Pmmn TaNi3(001)/P4/nmm ThOTe(001) stack
functional: r2SCAN+rVV10
remark: this method failed a lab check: work of separation
ideal work of separation (W_sep): 1.44 J m⁻²